DFT results

Al vacancy near the interface of SiO2 on the polar faces of Al0.25Ga0.75N, interface 1, metal-polar (0001) surface of Al0.25Ga0.75N adjoining SiO2: site 3.1 Å within Al0.25Ga0.75N, bonded to 4 N by HSE (remark: one site in one model; a metastable level; a broken-symmetry spin state; this method missed its lab check) → vertical level above valence band of Al0.25Ga0.75N (charge +1 to 0) 1.34 eV, relaxation energy after the vertical transition (charge +1 to 0) 0.55 eV, vertical level above valence band of Al0.25Ga0.75N (charge 0 to +1) 0.08 eV, relaxation energy after the vertical transition (charge 0 to +1) 0.70 eV, mass-weighted displacement ΔQ between the charge states (+1/0) 3.2 amu^½ Å